{"compound": "HfNb2Sb", "space_group": "Cmcm", "method": "r2SCAN", "density of states within about 0.2 eV of the Fermi level [states/eV per atom]": 0.616}
{"compound": "Ta(0001) surface", "space_group": "P63/mmc", "system": "d_slab = 9.3 Å", "method": "PBEsol", "density of states within about 0.2 eV of the Fermi level [states/eV per atom]": 1.277}